hybrid DFT (HSE06) run on β-germanium(IV) selenide, Sb(Ge), Wyck. 4e, frac. coords [0.16, 0.5, 0.3] finished: ZPL (e⁻ capture at q = +1) = 1.27 eV, lattice reorganization energy λ (e⁻ capture, initial q = +1) = 0.56 eV, average phonon energy ⟨ħω⟩ for electron trapping at a defect of charge +1 = 23 meV, lower bound on the HR factor for electron capture at charge +1 = 24.2, configuration-coordinate crossing-point barrier for electron capture by the +1 charge state = 0.22 eV, PL band maximum ħω_max for radiative capture of a CBM electron in charge state +1 = 0.70 eV
r2SCAN with HSE06 band edges run on KLi4NbO5 [P-1], V(Li), 2i position, fractional coordinates 0.16, -0.0, 0.38 (remark: further charges may be stable) finished: ZPL (e⁻ capture at q = 0) = 4.04 eV, lattice reorganization energy λ (e⁻ capture, initial q = 0) = 1.45 eV, average phonon energy ⟨ħω⟩ for electron trapping at a defect of charge 0 = 60 meV, lower bound on the HR factor for electron capture at charge 0 = 24.2, configuration-coordinate crossing-point barrier for electron capture by the 0 charge state = 1.16 eV, PL band maximum ħω_max for radiative capture of a CBM electron in charge state 0 = 2.59 eV